Relaxed structures from a DFT study of these cases:
- a Ge dangling bond (backed by three O) with added H near the interface of GeO2 on Ge(111)
- a Ge dangling bond (backed by three O) near the interface of GeO2 on Ge(111)

They can include metastable forms and reference structures, such as a clean host or a free molecule. Learned potentials proposed many of the starting structures, and made any amorphous part.

A periodic cell (Ge119H5O64, charge -1), relaxed in r2SCAN:
188
Lattice="12.0419 0 0 -2.007 10.4286 0 0.332 0.7601 27.855" pbc="T T T"
Ge 4.214 0.212 0.824
Ge 6.192 3.695 0.845
Ge 4.116 7.236 0.875
Ge 11.912 0.315 0.97
Ge 2.097 3.629 0.953
Ge -0.013 7.158 0.967
Ge 10.106 3.767 1.128
Ge 8.145 0.241 1.175
Ge 8.183 7.289 1.216
Ge 0.025 9.566 1.475
Ge 2.098 6.031 1.591
Ge 6.106 6.047 1.631
Ge 4.159 2.535 1.653
Ge 0.071 2.585 1.838
Ge 4.099 9.476 1.823
Ge 8.11 2.582 1.861
Ge 10.113 6.042 1.987
Ge 8.092 9.543 2.059
Ge 4.147 2.547 4.144
Ge 2.103 6.032 4.091
Ge 6.125 6.029 4.132
Ge 0.093 9.542 4.055
Ge 0.111 2.57 4.274
Ge 8.12 2.592 4.298
Ge 4.125 9.51 4.261
Ge 10.141 6.032 4.393
Ge 8.137 9.527 4.447
Ge 2.128 1.395 5.008
Ge 4.104 4.88 4.957
Ge 2.074 8.347 4.969
Ge 6.118 1.404 5.064
Ge 10.131 1.447 5.123
Ge 0.144 4.885 5.074
Ge 8.082 4.906 5.111
Ge 6.1 8.311 5.088
Ge 10.184 8.377 5.111
Ge 4.115 4.881 7.43
Ge 2.136 1.397 7.49
Ge 6.142 1.417 7.511
Ge 0.149 4.874 7.516
Ge 2.105 8.343 7.458
Ge 6.119 8.328 7.538
Ge 10.142 1.442 7.552
Ge 8.104 4.906 7.559
Ge 10.175 8.364 7.571
Ge 4.143 0.234 8.285
Ge 8.141 0.231 8.321
Ge 0.102 0.268 8.338
Ge 2.149 3.717 8.338
Ge 6.081 3.737 8.335
Ge 10.141 3.771 8.323
Ge 4.097 7.171 8.326
Ge 0.131 7.173 8.353
Ge 8.13 7.217 8.4
Ge 2.176 10.663 10.727
Ge 2.173 3.728 10.813
Ge 6.077 3.735 10.79
Ge 10.146 3.779 10.762
Ge 0.145 7.159 10.8
Ge 4.128 7.167 10.802
Ge 6.163 10.664 10.772
Ge 10.139 10.702 10.786
Ge 8.128 7.213 10.882
Ge 0.141 9.518 11.431
Ge 0.113 2.62 11.544
Ge 8.112 2.585 11.466
Ge 4.161 9.489 11.584
Ge 4.128 2.495 11.686
Ge 2.145 6.034 11.725
Ge 6.1 6.022 11.72
Ge 10.153 6.069 11.675
Ge 8.146 9.539 11.716
Ge 0.154 9.496 13.816
Ge 8.117 2.619 13.867
Ge 0.124 2.654 13.972
Ge 4.216 9.486 14.036
Ge 10.152 6.044 14.144
Ge 4.122 2.436 14.187
Ge 6.103 5.959 14.225
Ge 2.118 6.065 14.231
Ge 8.169 9.559 14.227
Ge 1.979 1.296 14.74
Ge 10.112 1.559 14.697
Ge 6.263 1.354 14.839
Ge 10.27 8.408 14.797
Ge 2.132 8.49 14.803
Ge 8.153 4.832 14.853
Ge 4.056 4.722 15.016
Ge 0.096 4.899 14.973
Ge 6.169 8.302 14.967
O 1.432 1.072 16.429
O 9.926 2.212 16.353
H 8.256 4.648 16.362
O 6.837 1.033 16.487
O -1.203 8.61 16.494
O 2.044 9.029 16.522
O 4.04 4.061 16.673
O 6.28 8.3 16.754
O 3.835 7.034 17.261
Ge -1.277 10.157 17.32
Ge 0.384 5.12 17.409
O 9.015 10.316 17.491
O 6.081 5.566 17.704
O 1.043 6.731 17.657
Ge 2.356 7.833 17.774
Ge 10.208 1.409 17.873
H 9.767 7.04 17.934
Ge 5.479 7.193 17.867
O 1.522 3.911 17.965
Ge 7.008 1.472 18.17
Ge 3.225 3.719 18.167
O 3.423 2.023 18.533
O 6.328 3.027 18.467
O 11.132 4.962 18.504
O 8.68 1.238 18.683
O 11.483 2.256 18.693
O 8.667 4.411 18.677
O -0.337 10.088 18.79
Ge 6.966 4.655 18.946
Ge 9.638 5.91 18.936
O 4.173 10.617 19.001
O 7.815 6.621 19.375
O 2.469 8.42 19.396
O 3.691 4.751 19.514
O 5.478 7.867 19.49
Ge 2.506 0.981 19.611
Ge 3.147 9.847 20.145
Ge 7.05 7.834 20.328
O 7.754 9.442 20.25
Ge 11.847 2.524 20.377
O 6.313 4.626 20.604
O 1.756 10.778 20.648
O 1.367 1.778 20.652
O 10.016 6.137 20.652
O 0.085 4.092 21.044
Ge 4.612 4.6 20.985
O 10.48 1.772 21.181
O 4.04 9.448 21.586
Ge 7.93 10.586 21.556
Ge 11.271 5.503 21.659
O 0.489 6.772 21.691
O 4.087 3.221 21.945
O 4.402 6.011 22.003
O 6.983 7.372 22.017
O 6.428 10.706 22.435
O 9.24 9.947 22.535
O 0.156 9.579 22.628
Ge 0.724 7.946 22.928
H 10.741 5.214 23.046
Ge 5.708 6.672 22.964
H 8.57 0.713 23.288
Ge 3.8 9.038 23.259
O 2.381 8.047 23.424
O 2.081 1.89 23.475
Ge 3.407 3.025 23.532
O 5.046 7.992 23.895
Ge 0.008 10.656 23.999
O 6.27 5.417 24.096
O 2.796 4.528 24.201
Ge 9.122 9.818 24.247
O 3.903 10.435 24.316
O -0.205 7.478 24.35
O 8.691 8.165 24.544
O 4.598 2.472 24.712
O -1.413 10.328 24.936
O 7.934 10.929 24.901
O 1.236 10.38 25.223
Ge 4.749 0.829 25.324
O 9.884 3.124 25.762
Ge 2.905 5.097 25.842
Ge 6.125 5.497 25.842
Ge 0.376 6.772 25.814
O -0.163 5.107 25.892
O 9.204 5.808 25.89
O 2.107 6.645 25.98
Ge 8.464 7.37 26.057
Ge 10.085 1.485 26.336
O 4.485 5.548 26.408
O 6.771 7.044 26.359
Ge 10.32 4.624 26.564
O 6.824 4.281 26.914
O 5.198 0.892 26.999
O 2.323 3.976 27.053
O -0.2 7.772 27.112
O 11.627 1.379 27.166
H 4.438 8.174 27.217
O 8.696 0.962 27.259
O 8.92 8.431 27.354

A periodic cell (Ge119H5O64, net moment 1 μB), relaxed in r2SCAN:
188
Lattice="12.0419 0 0 -2.007 10.4286 0 0.332 0.7601 27.855" pbc="T T T"
Ge 4.253 0.204 0.813
Ge 6.216 3.672 0.792
Ge 2.127 3.601 0.933
Ge 4.131 7.207 0.863
Ge 11.969 0.278 0.99
Ge 0.017 7.141 0.983
Ge 10.133 3.738 1.126
Ge 8.172 0.218 1.163
Ge 8.205 7.264 1.187
Ge 0.077 9.542 1.486
Ge 4.189 2.516 1.638
Ge 2.12 5.998 1.593
Ge 6.126 6.018 1.607
Ge 0.102 2.557 1.828
Ge 8.121 2.557 1.839
Ge 4.124 9.449 1.803
Ge 10.13 6.021 1.974
Ge 8.119 9.516 2.039
Ge 0.093 9.529 4.047
Ge 4.141 2.537 4.125
Ge 2.094 6.01 4.091
Ge 6.117 6.01 4.112
Ge 4.117 9.489 4.239
Ge 0.108 2.553 4.265
Ge 8.109 2.569 4.277
Ge 10.128 6.012 4.383
Ge 8.133 9.502 4.428
Ge 4.1 4.861 4.942
Ge 2.129 1.378 4.985
Ge 6.104 1.381 5.036
Ge 2.07 8.328 4.953
Ge 10.123 1.422 5.091
Ge 0.131 4.863 5.066
Ge 8.069 4.878 5.089
Ge 6.093 8.294 5.062
Ge 10.183 8.355 5.092
Ge 4.08 4.854 7.416
Ge 2.074 8.324 7.445
Ge 2.108 1.379 7.465
Ge 6.104 1.391 7.486
Ge 10.108 1.415 7.523
Ge 0.111 4.848 7.514
Ge 8.066 4.878 7.539
Ge 6.084 8.301 7.513
Ge 10.137 8.342 7.551
Ge 12.116 0.25 8.302
Ge 2.113 3.689 8.328
Ge 6.042 3.705 8.321
Ge 10.097 3.736 8.309
Ge 4.062 7.141 8.301
Ge 0.094 7.155 8.328
Ge 2.097 10.644 8.277
Ge 6.094 10.637 8.289
Ge 8.093 7.188 8.367
Ge 2.109 10.648 10.73
Ge 6.095 10.639 10.739
Ge 2.112 3.698 10.809
Ge 6.008 3.703 10.785
Ge 10.069 3.74 10.753
Ge 0.081 7.137 10.773
Ge 4.071 7.124 10.772
Ge 8.055 7.181 10.842
Ge 10.093 10.697 10.75
Ge 0.073 9.492 11.417
Ge 8.033 2.547 11.48
Ge 0.048 2.607 11.547
Ge 4.096 9.441 11.525
Ge 10.085 6.04 11.614
Ge 8.103 9.518 11.611
Ge 4.063 2.482 11.718
Ge 2.075 6.005 11.687
Ge 6.038 5.981 11.71
Ge 0.064 9.474 13.809
Ge 8.016 2.57 13.897
Ge 0.027 2.65 13.988
Ge 4.134 9.412 13.963
Ge 10.031 6.026 14.065
Ge 8.112 9.54 14.081
Ge 4.03 2.417 14.246
Ge 6 5.927 14.219
Ge 2.037 6.033 14.184
Ge 1.874 1.275 14.747
Ge 10.028 1.504 14.666
Ge 10.158 8.368 14.736
Ge 6.149 1.242 14.802
Ge 8.066 4.808 14.836
Ge 2.042 8.441 14.761
Ge -0.021 4.936 14.942
Ge 6.149 8.298 14.852
Ge 3.94 4.717 15.08
H 8.267 4.686 16.342
O 1.258 1.02 16.437
O 9.782 2.046 16.367
O 6.524 0.602 16.468
O 10.589 8.508 16.502
O 1.842 8.893 16.521
O 6.503 8.381 16.633
O 3.756 4.338 16.839
O 4.045 7.33 17.217
Ge -1.357 10.048 17.297
Ge 0.219 5.267 17.407
O 6.528 3.031 17.73
O 6.288 5.735 17.709
Ge 2.458 7.826 17.75
O 1.532 6.382 17.834
Ge 5.687 7.37 17.788
Ge 10.073 1.37 17.928
O 9.065 10.369 17.894
Ge 6.91 1.35 17.975
O 1.092 3.845 18.077
Ge 2.83 3.897 18.228
O 10.933 5.885 18.382
O 8.498 1.023 18.618
O 3.229 2.2 18.624
O -0.214 9.967 18.643
Ge 6.84 4.428 18.712
O 10.89 2.633 18.82
O 8.555 4.486 18.991
O 5.815 0.765 19.21
O 8.582 7.315 19.222
Ge 2.285 1.007 19.437
Ge 9.549 5.86 19.413
O 5.823 7.969 19.427
O 2.6 8.498 19.367
O 3.388 4.868 19.586
Ge 3.127 9.944 20.142
O 6.102 4.25 20.286
Ge 7.373 8.019 20.274
Ge 11.649 2.565 20.383
O 7.724 9.71 20.424
O 1.006 1.511 20.478
O 1.506 10.724 20.62
O 0.191 4.107 20.915
Ge 4.491 4.556 20.889
O 9.976 5.795 21.098
O 10.401 1.952 21.44
H 1.043 10.246 21.414
O 3.954 9.732 21.628
O 0.559 6.743 21.686
O 7.264 7.073 21.75
Ge 7.936 10.739 21.808
O 3.982 3.189 21.859
Ge -0.563 5.369 21.878
O 4.583 5.987 21.878
O 0.467 9.549 22.588
O 9.331 10.033 22.606
O 6.445 10.738 22.701
Ge 5.942 6.599 22.798
Ge 0.955 7.857 22.947
Ge 3.99 9.027 23.235
H 11.244 4.979 23.315
O 2.644 7.908 23.308
O 2.147 1.776 23.39
Ge 3.439 2.962 23.496
O 5.377 8.049 23.59
H 6.603 10.988 23.625
O 6.416 5.379 23.986
Ge 0.141 10.586 24.023
O 2.79 4.437 24.164
O -0.041 7.521 24.33
Ge 9.242 9.764 24.315
O 4.081 10.296 24.428
O 4.713 2.374 24.55
O 8.811 8.102 24.504
O -1.241 10.175 24.953
O 8.059 10.866 24.96
O 1.406 10.298 25.178
Ge 4.897 0.793 25.316
O 10.011 3.086 25.727
Ge 6.208 5.457 25.745
O -0.136 5.121 25.837
Ge 2.944 5.058 25.797
O 9.231 5.744 25.844
Ge 0.436 6.767 25.835
O 2.168 6.619 25.903
Ge 8.517 7.315 26.026
O 4.547 5.539 26.219
O 6.806 7.027 26.237
Ge 10.172 1.469 26.375
Ge 10.368 4.595 26.56
O 6.859 4.25 26.845
O 5.281 0.979 26.978
O 2.383 3.95 27.012
O -0.14 7.786 27.098
O 8.743 0.98 27.239
O 11.728 1.304 27.151
H 4.444 8.128 27.2
O 8.957 8.388 27.311

A periodic cell (Ge119H5O64, charge -1), relaxed in r2SCAN:
188
Lattice="12.0419 0 0 -2.007 10.4286 0 0.332 0.7601 27.855" pbc="T T T"
Ge 4.293 0.198 0.809
Ge 6.252 3.661 0.801
Ge 2.167 3.584 0.936
Ge 4.168 7.197 0.875
Ge -0.03 0.265 1
Ge 0.057 7.133 1.002
Ge 10.169 3.724 1.14
Ge 8.207 0.207 1.17
Ge 8.244 7.256 1.197
Ge 0.128 9.534 1.5
Ge 2.159 5.981 1.604
Ge 6.165 6.008 1.621
Ge 4.229 2.501 1.653
Ge 0.144 2.543 1.84
Ge 4.157 9.438 1.812
Ge 8.156 2.543 1.853
Ge 10.169 6.011 1.987
Ge 8.158 9.509 2.047
Ge 4.166 2.543 4.137
Ge 2.123 6.01 4.099
Ge 6.145 6.016 4.124
Ge 0.121 9.536 4.051
Ge 4.146 9.49 4.244
Ge 0.139 2.555 4.277
Ge 8.137 2.565 4.289
Ge 10.153 6.012 4.395
Ge 8.168 9.504 4.436
Ge 2.16 1.379 4.998
Ge 6.13 1.379 5.044
Ge 4.131 4.866 4.957
Ge 2.099 8.33 4.959
Ge 10.155 1.421 5.102
Ge 0.16 4.865 5.077
Ge 8.097 4.877 5.1
Ge 6.125 8.302 5.073
Ge 10.221 8.354 5.102
Ge 4.102 4.863 7.432
Ge 2.13 1.383 7.479
Ge 6.126 1.393 7.494
Ge 10.131 1.417 7.536
Ge 0.134 4.853 7.528
Ge 2.095 8.327 7.453
Ge 6.107 8.305 7.526
Ge 8.088 4.883 7.55
Ge 10.156 8.344 7.559
Ge 0.098 0.25 8.316
Ge 2.136 3.694 8.345
Ge 6.065 3.708 8.332
Ge 10.119 3.739 8.324
Ge 4.084 7.149 8.319
Ge 0.115 7.16 8.343
Ge 2.12 10.645 8.29
Ge 6.116 10.64 8.304
Ge 8.119 7.191 8.383
Ge 2.124 10.654 10.745
Ge 2.13 3.706 10.827
Ge 6.023 3.712 10.798
Ge 10.086 3.749 10.771
Ge 0.097 7.143 10.789
Ge 4.088 7.133 10.792
Ge 6.112 10.648 10.757
Ge 10.107 10.705 10.764
Ge 8.069 7.189 10.856
Ge 0.087 9.498 11.432
Ge 8.048 2.556 11.497
Ge 4.113 9.449 11.542
Ge 0.068 2.615 11.563
Ge 10.101 6.048 11.631
Ge 8.121 9.524 11.625
Ge 4.083 2.489 11.735
Ge 2.091 6.013 11.708
Ge 6.059 5.986 11.727
Ge 0.072 9.491 13.825
Ge 8.021 2.589 13.916
Ge 0.033 2.671 14
Ge 4.142 9.432 13.978
Ge 10.034 6.043 14.079
Ge 8.122 9.557 14.091
Ge 6 5.944 14.23
Ge 2.041 6.048 14.2
Ge 4.031 2.441 14.26
Ge 10.037 1.522 14.68
Ge 1.878 1.293 14.763
Ge 6.15 1.261 14.818
Ge 10.166 8.383 14.751
Ge 2.052 8.455 14.775
Ge 8.069 4.828 14.852
Ge 6.161 8.313 14.859
Ge -0.018 4.955 14.963
Ge 3.95 4.737 15.111
O 9.8 2.062 16.388
H 8.266 4.709 16.36
O 6.514 0.616 16.492
O 1.266 1.032 16.46
O 10.59 8.519 16.524
O 1.847 8.904 16.541
O 6.52 8.398 16.645
O 3.763 4.34 16.873
O 4.06 7.349 17.23
Ge -1.346 10.059 17.316
Ge 0.221 5.288 17.442
O 6.553 3.05 17.744
O 6.302 5.756 17.733
Ge 5.701 7.391 17.798
Ge 2.47 7.837 17.763
Ge 10.084 1.383 17.947
O 1.561 6.384 17.86
O 9.082 10.387 17.932
Ge 6.92 1.365 17.99
O 1.09 3.859 18.116
Ge 2.829 3.913 18.257
O 10.976 5.923 18.469
O 8.506 1.031 18.63
O 3.237 2.216 18.659
Ge 6.857 4.447 18.727
O -0.203 9.974 18.665
O 10.883 2.649 18.853
O 8.571 4.513 19.015
O 5.831 0.795 19.241
O 8.604 7.343 19.253
O 5.834 7.991 19.439
O 2.618 8.515 19.379
Ge 2.294 1.015 19.459
Ge 9.563 5.883 19.456
O 3.391 4.885 19.617
Ge 3.144 9.96 20.155
O 6.117 4.259 20.3
Ge 7.381 8.04 20.29
Ge 11.659 2.575 20.406
O 7.724 9.732 20.449
O 1.01 1.515 20.5
O 1.522 10.733 20.643
O 0.2 4.113 20.948
Ge 4.506 4.562 20.904
O 9.973 5.797 21.147
H 1.063 10.25 21.434
O 10.418 1.963 21.476
O 3.984 9.731 21.632
O 0.568 6.75 21.702
O 7.279 7.081 21.757
Ge 7.955 10.75 21.838
O 4.001 3.186 21.866
Ge -0.555 5.377 21.909
O 4.603 5.987 21.902
O 0.494 9.551 22.61
O 9.353 10.03 22.619
O 6.468 10.746 22.739
Ge 5.968 6.597 22.814
Ge 0.981 7.858 22.963
Ge 4.019 9.027 23.24
H 11.27 4.992 23.349
O 2.672 7.907 23.312
O 2.169 1.777 23.408
Ge 3.462 2.963 23.504
O 5.403 8.048 23.605
H 6.634 10.974 23.667
O 6.457 5.374 23.989
Ge 0.174 10.588 24.045
O 2.815 4.441 24.166
Ge 9.274 9.754 24.328
O -0.007 7.519 24.351
O 4.11 10.3 24.425
O 4.744 2.38 24.548
O 8.848 8.091 24.51
O -1.21 10.167 24.968
O 8.092 10.853 24.977
O 1.442 10.31 25.198
Ge 4.939 0.803 25.323
O 10.059 3.078 25.723
O -0.095 5.112 25.846
Ge 2.98 5.053 25.803
Ge 6.249 5.444 25.751
O 9.276 5.735 25.843
O 2.205 6.615 25.912
Ge 0.472 6.76 25.853
Ge 8.558 7.303 26.035
O 4.584 5.542 26.207
O 6.847 7.016 26.239
Ge 10.212 1.465 26.387
Ge 10.408 4.583 26.571
O 6.895 4.236 26.846
O 5.348 0.993 26.974
O 2.43 3.932 27.008
O -0.103 7.78 27.113
O 8.778 0.985 27.244
O 11.77 1.297 27.157
H 4.486 8.117 27.211
O 8.996 8.379 27.315

A periodic cell (Ge119H5O64, charge -1), relaxed in r2SCAN:
188
Lattice="12.0419 0 0 -2.007 10.4286 0 0.332 0.7601 27.855" pbc="T T T"
Ge 4.267 0.191 0.765
Ge 6.238 3.657 0.828
Ge 2.153 3.58 0.944
Ge 4.157 7.192 0.885
Ge 11.986 0.259 1.005
Ge 0.045 7.133 1.009
Ge 8.184 0.205 1.189
Ge 10.155 3.717 1.162
Ge 8.23 7.251 1.231
Ge 0.11 9.534 1.503
Ge 2.147 5.98 1.611
Ge 6.151 6.005 1.643
Ge 4.214 2.486 1.652
Ge 4.128 9.441 1.804
Ge 0.133 2.536 1.853
Ge 8.143 2.54 1.879
Ge 10.162 6.007 2.002
Ge 8.139 9.509 2.066
Ge 4.161 2.537 4.141
Ge 2.124 6.012 4.105
Ge 6.143 6.016 4.143
Ge 0.112 9.538 4.058
Ge 4.135 9.492 4.241
Ge 0.138 2.554 4.291
Ge 8.135 2.566 4.313
Ge 10.155 6.012 4.409
Ge 8.162 9.507 4.454
Ge 2.159 1.377 5.013
Ge 4.129 4.864 4.964
Ge 2.092 8.332 4.965
Ge 6.126 1.377 5.056
Ge 10.156 1.422 5.122
Ge 0.165 4.868 5.083
Ge 8.099 4.881 5.117
Ge 6.116 8.306 5.081
Ge 10.216 8.355 5.116
Ge 4.112 4.866 7.439
Ge 2.139 1.385 7.497
Ge 6.137 1.393 7.508
Ge 0.154 4.862 7.532
Ge 2.102 8.33 7.461
Ge 6.113 8.308 7.536
Ge 10.143 1.422 7.556
Ge 8.102 4.891 7.567
Ge 10.162 8.347 7.574
Ge 0.108 0.251 8.338
Ge 6.078 3.712 8.338
Ge 10.143 3.752 8.325
Ge 4.091 7.153 8.329
Ge 2.131 10.646 8.303
Ge 6.129 10.639 8.321
Ge 2.151 3.699 8.358
Ge 0.124 7.166 8.357
Ge 8.126 7.201 8.404
Ge 2.159 3.716 10.842
Ge 6.053 3.719 10.8
Ge 10.132 3.768 10.767
Ge 0.117 7.15 10.806
Ge 4.101 7.14 10.803
Ge 6.14 10.647 10.775
Ge 2.15 10.653 10.758
Ge 10.128 10.701 10.788
Ge 8.088 7.201 10.882
Ge 8.1 2.572 11.457
Ge 0.115 9.502 11.456
Ge 0.101 2.616 11.568
Ge 4.138 9.451 11.567
Ge 4.116 2.492 11.734
Ge 2.108 6.023 11.733
Ge 6.075 5.995 11.73
Ge 10.121 6.061 11.658
Ge 8.145 9.531 11.678
Ge 8.089 2.625 13.859
Ge 0.107 9.501 13.851
Ge 0.071 2.664 14.003
Ge 4.169 9.449 14.008
Ge 10.053 6.059 14.114
Ge 6.014 5.961 14.227
Ge 2.038 6.076 14.23
Ge 8.15 9.571 14.16
Ge 4.078 2.458 14.254
Ge 10.071 1.551 14.714
Ge 1.931 1.306 14.778
Ge 6.239 1.314 14.76
Ge 8.077 4.836 14.845
Ge 10.213 8.4 14.807
Ge 2.082 8.485 14.833
Ge 6.181 8.318 14.906
Ge -0.01 4.933 14.973
Ge 3.956 4.756 15.079
O 6.924 0.791 16.36
O 9.924 2.159 16.421
H 8.238 4.645 16.351
O 1.375 1.048 16.495
O -1.329 8.544 16.567
O 1.932 8.954 16.597
O 6.529 8.324 16.697
O 3.771 4.294 16.82
O 4.057 7.284 17.268
Ge -1.288 10.098 17.346
Ge 0.212 5.232 17.454
O 6.304 5.642 17.71
O 1.544 6.373 17.659
Ge 5.701 7.284 17.817
Ge 2.473 7.807 17.798
O 9.074 10.347 17.82
Ge 10.156 1.387 17.943
Ge 7.004 1.282 18.005
O 6.33 2.889 18.087
O 1.139 3.883 18.203
Ge 2.878 3.926 18.241
O 11.026 5.846 18.578
O 8.603 1.178 18.711
O 3.279 2.244 18.657
Ge 6.845 4.387 18.788
O -0.291 10.064 18.809
O 11.134 2.513 18.886
O 8.585 4.409 18.931
O 4.03 10.546 18.851
O 8.615 7.231 19.34
Ge 2.567 0.953 19.542
O 3.493 4.949 19.546
Ge 9.561 5.76 19.482
O 5.839 7.808 19.481
O 2.47 8.348 19.459
Ge 3.153 9.806 20.133
Ge 7.368 7.957 20.33
O 6.192 4.458 20.414
O 7.701 9.667 20.405
Ge 11.703 2.559 20.501
O 1.792 10.812 20.624
O 1.257 1.602 20.712
Ge 4.525 4.666 20.909
O 0.258 4.039 21.139
O 9.904 5.527 21.176
O 10.464 1.874 21.493
O 4.149 9.542 21.522
H 1.614 1.697 21.66
O 0.434 6.721 21.718
O 3.948 3.272 21.812
Ge 7.905 10.665 21.808
O 7.26 7.161 21.886
Ge -0.613 5.325 22.003
O 4.552 6.045 21.966
O 0.235 9.502 22.571
O 9.281 9.957 22.621
O 6.42 10.753 22.698
Ge 5.923 6.635 22.889
Ge 0.843 7.893 22.931
O 2.148 1.761 23.177
O 2.544 7.981 23.243
Ge 3.953 9.017 23.181
Ge 3.416 2.998 23.443
H 11.198 4.97 23.447
H 6.6 10.982 23.625
O 5.287 8.032 23.719
Ge 0.091 10.578 23.942
O 6.433 5.376 24.016
O 2.702 4.41 24.168
Ge 9.223 9.766 24.347
O 4.013 10.367 24.286
O -0.07 7.493 24.366
O 4.654 2.414 24.522
O 8.857 8.095 24.559
O -1.294 10.343 24.938
O 8.012 10.846 24.981
O 1.347 10.374 25.118
Ge 4.866 0.816 25.258
O 10.034 3.078 25.728
Ge 2.938 5.036 25.799
Ge 6.225 5.436 25.776
O -0.11 5.103 25.881
O 9.258 5.73 25.874
O 2.185 6.608 25.894
Ge 0.45 6.756 25.855
Ge 8.541 7.297 26.072
O 4.55 5.505 26.194
O 6.827 7.008 26.264
Ge 10.164 1.463 26.391
Ge 10.39 4.573 26.595
O 5.294 0.956 26.912
O 6.874 4.232 26.873
O 2.398 3.925 27.018
O -0.105 7.785 27.119
O 11.715 1.296 27.172
H 4.482 8.098 27.219
O 8.734 0.998 27.26
O 8.976 8.377 27.349
